TiRu2Si (Fm-3m), (110) surface, 10.5 Å film; HISS; density of electronic states g(E) within roughly 0.2 eV on either side of the Fermi level: 0.241 states/eV per atom
triclinic CoPd2Ge5Sb3 (P1); PET-OMat-S (machine-learned potential); max. Γ phonon freq. (computed cell): 273.6 cm-1